Task: estimate the r²SCAN result for the (110) surface of diamond cubic Si (Fd-3m).
Answer: surface energy per unit area 1.7 J m-2
Measurements on it find a surface energy of 1.81 J/m² (single crystal, (110) face, double cantilever beam).